Computed values

compound & method & remark & atomic adsorption energy with respect to the isolated atom (negative means binding) [eV] \\
\hline
single ruthenium adatom on copper (110) subjected to 3% in-plane biaxial compression & r2SCAN+rVV10 & this method missed its lab check on metal adatoms; the adatom is metastable, as it's lower once it enters or rearranges the surface & -4.424 \\
isolated W adatom on one Nb layer pseudomorphic with Mo(110) & RPBE & the same calculation in r2SCAN+rVV10 missed its lab check on metal adatoms; the added element's arrangement is assumed & -5.131 \\
one Ru adatom on Si(111):F (one F on each surface Si) & DFT (PBEsol) & the same calculation in r2SCAN+rVV10 missed its lab check on metal adatoms; it lies within the top layers, so is no ordinary adatom; an idealized termination & -5.995 \\
isolated Mo adatom on Ru(0001) with 25% Ga in the top layer & r2SCAN+rVV10 & this method missed its lab check on metal adatoms; the slab's magnetism may be an artefact; the added element's arrangement is assumed & -4.653 \\
isolated Mo adatom on Ta(110) with 25% Cr in the top layer & r2SCAN+rVV10 & this method missed its lab check on metal adatoms; the added element's arrangement is assumed & -5.068 \\
isolated Cu adatom on W(110) with 25% Mg in the top layer & DFT (PBEsol) & the same calculation in r2SCAN+rVV10 missed its lab check on metal adatoms; the added element's arrangement is assumed & -4.100 \\